Calculations on Zr substituting for Hf (site 1 of 3) in Hf3TiC2N2 (R3m) (16.7% Zr) with r2SCAN yield a density of states within about 0.4 eV of the Fermi energy of 0.255 states/eV per atom. With PBE, we obtain for the neutral Na(Cd) defect in NaScHgCd (P4mm, tetragonal) (32-atom host supercell) a density of states within about 0.4 eV of the Fermi energy of 0.702 states/eV per atom. Calculations on P substituting for N (site 2 of 3) in HfTi3N4 (Pmmm) (25% P) with r2SCAN yield a density of states within about 0.4 eV of the Fermi energy of 0.449 states/eV per atom. Calculations on Al₂B₂P₃N (P3m1, trigonal) with PBE yield a density of states within about 0.4 eV of the Fermi energy of 0.084 states/eV per atom. Calculations on InGaPSb (P3m1, trigonal) with PBE yield a density of states within about 0.4 eV of the Fermi energy of 0.177 states/eV per atom. Calculations on LiB2C4 (Cmmm) with PBE yield a density of states within about 0.4 eV of the Fermi energy of 0.191 states/eV per atom. Calculations on a neutral Fe-on-Ni antisite (next to 8 Ni and 4 Pt) in FePtNi6 (P4/mmm) (32-atom cell) with PBEsol yield a density of states within about 0.4 eV of the Fermi energy of 1.137 states/eV per atom, a spin polarization near E_F of -48.20 %, a total spin moment m_s of the cell of 29.39 μ_B and a maximum local spin moment of 2.794 μ_B. Calculations on the neutral In(Ti) defect in ZrTiInN (P6̄m2, hexagonal) (32-atom host supercell) with r2SCAN+D3(BJ) yield a density of states within about 0.4 eV of the Fermi energy of 0.444 states/eV per atom. Calculations on the Sn(Si) defect in fluorite-type CoSi₂ (1 in every 16 substituted) with r2SCAN yield a density of states within about 0.4 eV of the Fermi energy of 0.336 states/eV per atom. Calculations on PdNiZn₂ (Pmmm, orthorhombic) with PBE yield a density of states within about 0.4 eV of the Fermi energy of 0.327 states/eV per atom. Calculations on the neutral Zr(Ti) defect in ZrTiSe₂Te₂ (P2/m, monoclinic) ((001) biaxial strain ε = -0.8% (indexed on the ordered crystal's axes), 24 atoms per cell) with PBE+D3(BJ) yield a density of states within about 0.4 eV of the Fermi energy of 0.337 states/eV per atom. Calculations on the neutral Va(Pt) defect in PtPdSi₂ (Pmc2₁, orthorhombic) ((001) biaxial strain ε = -2% (indexed on the ordered crystal's axes), 32 atoms per cell) with PBE yield a density of states within about 0.4 eV of the Fermi energy of 0.248 states/eV per atom. With PBE, we obtain for the neutral Va(Cu) defect (site 2 of 3) in AuCuSn₂ (R3, rhombohedral) (24-atom host supercell) a density of states within about 0.4 eV of the Fermi energy of 0.385 states/eV per atom. With PBE, we obtain for Pd substituting for Au in SrAuSi3 (I4mm) (1 in 5) a density of states within about 0.4 eV of the Fermi energy of 0.310 states/eV per atom. Calculations on NbW₂ReS₈ (Pmm2, orthorhombic) with rev-vdW-DF2 yield a density of states within about 0.4 eV of the Fermi energy of 0.365 states/eV per atom. With r2SCAN, we obtain for WMoCuAl₅ (P4/mmm, tetragonal) a density of states within about 0.4 eV of the Fermi energy of 0.129 states/eV per atom. Calculations on Ti3Ta3Al2C4 (P3m1) with r2SCAN yield a density of states within about 0.4 eV of the Fermi energy of 0.351 states/eV per atom. Calculations on Co₃NiSi₈ (Pm3̄m, cubic) with LDA (remark: doubtful) yield a density of states within about 0.4 eV of the Fermi energy of 0.291 states/eV per atom. Calculations on LiNi₂Tl (P6₃/mmc, hexagonal) with PBEsol yield a density of states within about 0.4 eV of the Fermi energy of 0.721 states/eV per atom. With LDA, we obtain for a neutral N interstitial in B2 IrAl (Pm-3m) (32-atom cell) a density of states within about 0.4 eV of the Fermi energy of 0.199 states/eV per atom. With PBEsol, we obtain for the Hf(Y) defect in YRu₃B₂ (P6/mmm, hexagonal) (1 in every 6 substituted) a density of states within about 0.4 eV of the Fermi energy of 0.630 states/eV per atom. Calculations on BaPt₅ (P6/mmm, hexagonal) ((0001) biaxial strain, ε_∥ = -1.5%) with PBE yield a density of states within about 0.4 eV of the Fermi energy of 0.724 states/eV per atom. Calculations on the neutral Oᵢ defect in alpha-TiBr₃ (32-atom host supercell) with PBE+D3(BJ) yield a density of states within about 0.4 eV of the Fermi energy of 0.499 states/eV per atom, a spin polarization near E_F of 86.27 %, a total spin moment m_s of the cell of 6 μ_B and a maximum local spin moment of 0.795 μ_B. Calculations on the neutral Va(B) defect in MnB₂ (P6/mmm, hexagonal) (24-atom host supercell) with LDA yield a density of states within about 0.4 eV of the Fermi energy of 0.389 states/eV per atom, a total spin moment m_s of the cell of 0.000 μ_B and a maximum local spin moment of 1.918 μ_B. With r2SCAN, we obtain for the neutral Cuᵢ defect in ReO3-type MoO₃ (Pm3̄m, cubic) (32-atom host supercell) a density of states within about 0.4 eV of the Fermi energy of 0.240 states/eV per atom. Calculations on the Mn(Sc) defect in BaSc₄Si₃ (P4/mmm, tetragonal) (25% Mn doping) with PBEsol yield a density of states within about 0.4 eV of the Fermi energy of 0.792 states/eV per atom, a spin polarization near E_F of -11.36 %, a total spin moment m_s of the cell of 3.223 μ_B and a maximum local spin moment of 3.684 μ_B. With optB88-vdW, we obtain for the neutral Ptᵢ defect in 1T-PtTe₂ (27-atom host supercell) (remark: doubtful: the average over energy may be far from the value at the Fermi level itself, and can even change the other way) a density of states within about 0.4 eV of the Fermi energy of 0.438 states/eV per atom. With r2SCAN+rVV10, we obtain for Pd2Ni2SiGe3 (Pm) a density of states within about 0.4 eV of the Fermi energy of 0.323 states/eV per atom. Calculations on the Zn(Co) defect in Li₂MnCoP₂ (P4̄m2, tetragonal) (1 in every 8 substituted) with r2SCAN yield a density of states within about 0.4 eV of the Fermi energy of 0.410 states/eV per atom. With PBE, we obtain for hexagonal Pd2Ge (P-62m) a density of states within about 0.4 eV of the Fermi energy of 0.237 states/eV per atom. Calculations on the neutral As(Ni) defect (next to 3 As and 3 Se) in Ni₄As₃Se₅ (R3, rhombohedral) (24-atom host supercell) with WC yield a density of states within about 0.4 eV of the Fermi energy of 0.500 states/eV per atom. With PBE, we obtain for the N(C) defect (site 3 of 3) in NbTi₃C₄ (Pmmm, orthorhombic) (1 in every 16 substituted) a density of states within about 0.4 eV of the Fermi energy of 0.272 states/eV per atom.